Computed values

We ran PBEsol (partly with r2SCAN force constants) + T-matrix and Boltzmann transport on the $\mathrm{Pt_{Si}}$ defect in 4H-SiC (4H, hexagonal silicon site, +2 charge state, defect density 1e20 cm⁻³, electron-phonon scattering neglected, isotropic average) (remark: the same calculation in r2SCAN missed its lab check on dopants that give free carriers; the defect's scattering is probably a little low; from a small supercell, whose images affect the defect strongly) and found that its lattice thermal conductivity reduction at 300 K is 70 % and its additional thermal resistivity at 300 K is 5.5 m K/kW. We ran PBEsol (partly with r2SCAN force constants) + T-matrix and Boltzmann transport on the $\mathrm{Mo_{C}}$ defect in cubic diamond (C) (charge q = 0, 2S = 2, n$_{def}$ = 1×10²⁰ cm⁻³) (remark: the same calculation in r2SCAN missed its lab check; leaves out scattering by the defect's spin or reorientation; from a small supercell, whose images affect the defect strongly) and found that its lattice thermal conductivity reduction at 300 K is 80 % and its additional thermal resistivity at 300 K is 1.7 m K/kW. When a vacant O lattice site in bixbyite In$_2$O$_3$ (Ia$\bar{3}$) (+2 charge state, 1 × 10²⁰ defects per cm³, excluding phonon scattering by free carriers) is calculated with r2SCAN + T-matrix and Boltzmann transport (remark: this method missed its lab check on dopants that give free carriers; the defect's scattering is probably a little low; the change in the bonds probably reaches beyond the atoms calculated; a lower structure may have been missed; this charge state may not be the stable one), the lattice thermal conductivity reduction at 300 K is 14 % and the additional thermal resistivity at 300 K is 12 m K/kW. When the $\mathrm{F_{i}}$ defect in Ga1 N1 (charge state -1, free-carrier scattering neglected, defect concentration 1 × 10²⁰ cm⁻³, directionally averaged) is calculated with r2SCAN + T-matrix and Boltzmann transport (remark: this method missed its lab check on dopants that give free carriers; the defect's scattering is probably a little low), the lattice thermal conductivity reduction at 300 K is 32 % and the additional thermal resistivity at 300 K is 2.0 m K/kW. When Si on Ga's site in alpha-Ga2O3 (R-3c) (charge +1, no free-carrier scattering, 1e20 defects/cm³, averaged over directions) is calculated with r2SCAN + T-matrix and Boltzmann transport (remark: this method missed its lab check on dopants that give free carriers; the defect's scattering is probably a little low), the lattice thermal conductivity reduction at 300 K is 5.9 % and the additional thermal resistivity at 300 K is 3.9 m K/kW. When the $\mathrm{Ge_{In}}$ defect in In1 P1 (+1 charge state, 1 × 10²⁰ defects per cm³, excluding phonon scattering by free carriers) is calculated with HSE06 (partly with r2SCAN force constants) + T-matrix and Boltzmann transport (remark: the same calculation in r2SCAN missed its lab check on dopants that give free carriers; the defect's scattering is probably a little low), the lattice thermal conductivity reduction at 300 K is 43 % and the additional thermal resistivity at 300 K is 10 m K/kW. We ran HSE06 (partly with r2SCAN force constants) + T-matrix and Boltzmann transport on the $\mathrm{Sb_{Al}}$ defect in alpha-Al$_2$O$_3$ (R$\bar{3}$c) (charge state -2, off-center Sb, free-carrier scattering neglected, defect concentration 1×10²⁰ cm⁻³, directionally averaged) (remark: the same calculation in r2SCAN missed its lab check on dopants that give free carriers; the defect's scattering is probably a little low; may not be converged in the phonon mesh; the change in the bonds probably reaches beyond the atoms calculated) and found that its lattice thermal conductivity reduction at 300 K is 40 % and its additional thermal resistivity at 300 K is 18 m K/kW. When the $\mathrm{S_{O}}$ defect in baddeleyite-type HfO$_2$ (threefold-coordinated O site, neutral charge state, S relaxed off-site, defect concentration 1 × 10²⁰ cm⁻³, directionally averaged) is calculated with r2SCAN + T-matrix and Boltzmann transport (remark: this method missed its lab check; the host's anharmonic force constants fit less well than usual), the lattice thermal conductivity reduction at 300 K is 15 % and the additional thermal resistivity at 300 K is 14 m K/kW. We ran PBEsol (partly with r2SCAN force constants) + T-matrix and Boltzmann transport on the $\mathrm{H_{O}}$ defect in rhombohedral Ga1 In1 O4 Zn1 (R3m) (ordered model, O site with 1 Ga and 3 Zn neighbors, q = +1, defect density 1e20 cm⁻³, without phonon-carrier scattering, isotropic average) (remark: the same calculation in r2SCAN missed its lab check on dopants that give free carriers; the defect's scattering is probably a little low; the real, disordered material conducts heat much less well; probably a little high, from the phonon mesh) and found that its lattice thermal conductivity reduction at 300 K is 17 % and its additional thermal resistivity at 300 K is 8.6 m K/kW. We ran PBEsol (partly with r2SCAN force constants) + T-matrix and Boltzmann transport on the $\mathrm{Ni_{Ge}}$ defect in zinc blende GeSi (modeled as ordered, uncharged defects at 1E20/cm³) (remark: the same calculation in r2SCAN missed its lab check; rough, as its electronic state depends on the k-points; the real, disordered material conducts heat much less well; the force constants are rough) and found that its lattice thermal conductivity reduction at 300 K is 77 % and its additional thermal resistivity at 300 K is 30 m K/kW. When the $\mathrm{Br_{Ge}}$ defect in Ge (+1 charge state, 1 × 10²⁰ defects per cm³, excluding phonon scattering by free carriers) is calculated with r2SCAN + T-matrix and Boltzmann transport (remark: this method missed its lab check on dopants that give free carriers; rough, as its electronic state depends on the k-points; rough, as an atom is too loosely held to be harmonic), the lattice thermal conductivity reduction at 300 K is 54 % and the additional thermal resistivity at 300 K is 19 m K/kW. When the $\mathrm{Mo_{Ga}}$ defect in Ga1 P1 (-1 charge state, 1 × 10²⁰ defects per cm³, excluding phonon scattering by free carriers) is calculated with r2SCAN + T-matrix and Boltzmann transport (remark: this method missed its lab check on dopants that give free carriers; the defect's scattering is probably a little low), the lattice thermal conductivity reduction at 300 K is 22 % and the additional thermal resistivity at 300 K is 2.7 m K/kW.